Computed values

| crystal | space group | case | method | remark | result |
|---|---|---|---|---|---|
| beta-gallium oxide | C2/m | Fe incorporated on the Ga sublattice (FeGa), octahedral Ga site, charge state +1, 2 unpaired electrons, no free-carrier scattering, 1×10²⁰ cm⁻³ | PBEsol (partly with r2SCAN force constants) + T-matrix and Boltzmann transport | the same calculation in r2SCAN missed its lab check on dopants that give free carriers; leaves out scattering by the defect's spin or reorientation; the change in the bonds probably reaches beyond the atoms calculated; sensitive to a small gap between the defect's levels | mean inverse phonon lifetime at 1.5 THz from the defect mass difference alone 0.019 ns⁻¹; mean inverse phonon lifetime at 2 THz from the defect mass difference alone 0.075 ns⁻¹; mean inverse phonon lifetime at 3 THz from the defect mass difference alone 0.33 ns⁻¹; mean inverse phonon lifetime at 4 THz from the defect mass difference alone 2.7 ns⁻¹; mean inverse phonon lifetime at 6 THz from the defect mass difference alone 3.5 ns⁻¹ |
| wurtzite aluminum nitride | P63mc | Ce incorporated on the Al sublattice (CeAl), neutral charge state, 1 unpaired electron, defect concentration 1 × 10²⁰ cm⁻³ | HSE06 (partly with r2SCAN force constants) + T-matrix and Boltzmann transport | the same calculation in r2SCAN missed its lab check; leaves out scattering by the defect's spin or reorientation | mean inverse phonon lifetime at 2 THz from the defect mass difference alone 3.2 ns⁻¹; mean inverse phonon lifetime at 3 THz from the defect mass difference alone 35 ns⁻¹; mean inverse phonon lifetime at 4 THz from the defect mass difference alone 350 ns⁻¹; mean inverse phonon lifetime at 6 THz from the defect mass difference alone 110 ns⁻¹; mean inverse phonon lifetime at 8 THz from the defect mass difference alone 59 ns⁻¹; mean inverse phonon lifetime at 12 THz from the defect mass difference alone 72 ns⁻¹ |